Computed values

At the DFT-r2SCAN level, Sc₆Sn₂C (No. 225) shows an electrons per atom (filled shells, Sc 3d) of 1.8, a band centre from the Fermi level (filled shells, Sc 3d) of -1.91 eV, an electrons per atom (filled shells, Sn 5s) of 1.4, a band centre from the Fermi level (filled shells, Sn 5s) of -8.09 eV, an electrons per atom (filled shells, Sn 5p) of 3.5 and a band centre from the Fermi level (filled shells, Sn 5p) of -2.75 eV.
According to DFT-r2SCAN, HfNiGa2 (I4mm) has an absorption of a small sphere in water (400 to 700 nm) of 10 μm²/μm³ and an absorption of a small sphere in water (700 to 1350 nm) of 4.1 μm²/μm³.
At the DFT-r2SCAN level, Y4Ga2Ge5 (P2/m) shows a shear modulus of 58.4 GPa, a Young's modulus of 142 GPa, a Poisson ratio of 0.21, a density of 6.10 g/cm³, a hydrostatic bulk modulus of 82.9 GPa and a universal anisotropy index of 0.05.
At the DFT-r2SCAN level, Sc₂FeRh₉ (No. 123) shows a states at the Fermi level of 0.84 per eV per atom.
According to DFT-r2SCAN, Y₂IrPdC (No. 123) has a nearest neighbours (Ir–C) of 1.90 Å, a nearest neighbours (Y–C) of 2.49 Å and a nearest neighbours (Y–Pd) of 3.13 Å.
At the r²SCAN+rVV10 level, PaOTeBr (R3m) shows an energy above hull of 11 meV/atom, a cohesive energy of 5.65 eV/atom, a density of 7.67 g/cm³ and a formation energy with spin-orbit coupling of -2.245 eV/atom.
At the DFT-r2SCAN level, Ba₂CaGa₂O₆ (No. 139) shows an energy of formation of -2.62 eV per atom.
At the DFT-r2SCAN level, CsCuSnF₆ (No. 149) shows a calculated least direct gap with spin-orbit coupling of 0.48 eV.
At the DFT-r2SCAN level, La2IrPdSi4 (Amm2) (remark: metallic, and in good metals electrons carry most of the heat) shows a bulk over shear modulus of 2.14, a longitudinal sound speed of 5.17 km/s, a transverse sound speed of 2.77 km/s, a mean sound speed of 3.09 km/s, a Debye temperature of 342 K and a minimum lattice thermal conductivity of 0.82 W/(m K).
According to r²SCAN+rVV10, C₁₆H₈BrClF₃NO (No. 2) has a quadrupole coupling size (N) of 3.94 MHz, a highest NQR line (N) of 3.04 MHz, a field gradient Vzz (Br) of 78.6 ×10²¹ V/m², a field gradient's asymmetry (Br) of 0.06, a quadrupole coupling size (Br) of 587 MHz and a highest NQR line (Br) of 294 MHz.
According to DFT-r2SCAN, CaNiAsN (No. 129) has an energy of formation of -0.76 eV per atom.
At the DFT-r2SCAN level, La₃NiRh (No. 12) shows an elastic constant (C46) of 3.6 GPa.
At the DFT-r2SCAN level, La₂Ag₃Ga₄Al (No. 115) shows a bulk modulus of 83 GPa.
According to DFT-HSE06, PbIBr (P3m1) has a calculated least direct gap of 3.17 eV, a calculated band gap with spin-orbit coupling of 2.39 eV and a calculated least direct gap with spin-orbit coupling of 2.39 eV.
According to DFT-r2SCAN, Ba₂Ag₃AlGe₄ (No. 115) has a mean interband ε2 from 800 to 2500 nm of 20.
According to DFT-r2SCAN, La₃Cd₂As₆ (No. 12) has a nearest neighbours (Cd–As) of 2.64 Å, a nearest neighbours (As–As) of 2.90 Å and a nearest neighbours (La–As) of 3.09 Å.
According to r²SCAN+rVV10, Cs₂CdI₃Br (No. 71) has a volume of 44.0 Å³ per atom.
According to DFT-r2SCAN, Ba4Sc3UO12 (Im-3m) has an electrons per atom (filled shells, U 5f) of 2.5, a band centre from the Fermi level (filled shells, U 5f) of -2.61 eV, an electrons per atom (filled shells, O 2p) of 5.0 and a band centre from the Fermi level (filled shells, O 2p) of -1.85 eV.
According to DFT-HSE06, KHPO₃F (No. 4) has a calculated least direct gap of 7.18 eV and a calculated band gap with spin-orbit coupling of 7.18 eV.
According to DFT-r2SCAN, Zn₂ScSbO₆ (No. 146) has a hole mass (in the ab plane) of 3.8 m_e and a hole mass (along c) of 5.3 m_e.
According to r²SCAN+U+rVV10, VSe2F5 (P-1) has a distance to the next valence band of its spin of 0.15 eV.
According to r²SCAN+U, LiMn2(PO4)2 (P21) has a distance to the next valence band of its spin of 0.00 eV.
According to DFT-r2SCAN, Hf₂Ti₃TaN₆ (No. 12) has a plasma frequency of 6.87 eV, a rms Fermi velocity of 6.71 ×10⁵ m/s, a resistivity times mean free path of 7.37 ×10⁻¹⁶ Ω m², a lowest plasma frequency of 6.47 eV, a highest plasma frequency of 7.28 eV and a resistivity times mean free path along best axis of 6.79 ×10⁻¹⁶ Ω m².
According to r²SCAN+U, CoGe2F6 (C2/c) has a hole mass (at 4° from a) of 5.3 m_e, a hole mass (at 4° from the normal to the ab plane) of 8.8 m_e and a hole mass (along b) of 12 m_e.